DFT results

| crystal | space group | system | theory | remark | density of states within about 0.4 eV of the Fermi level [states/eV per atom] |
|---|---|---|---|---|---|
| Ba-Ca-Mg compound BaCaMg | C2/m, No. 12 | Pb dopant on a Mg site (PbMg), 1 in 12 | hybrid DFT (HSE06) | doubtful: the average over energy may be far from the value at the Fermi level itself, and can even change the other way | 0.958 |
| Ta-W-Ir compound Ta3WIr4 | Pmmm, No. 47 | Cu dopant on an Ir site (CuIr) (next to 4 Ir and 8 Ta), 1 in 16 | DFT (r2SCAN) | - | 0.586 |
| TaWS3Te | P1, No. 1 | neutral Te-on-Ta antisite defect (TeTa) (6-fold site), 24-atom cell | r2SCAN+rVV10 | - | 0.360 |
| Mg-Au-Bi compound MgAu5Bi | P4/mmm, No. 123 | Li dopant on an Au site (LiAu) (12-fold site), 1 in 20 | vdW-DF-cx | - | 0.349 |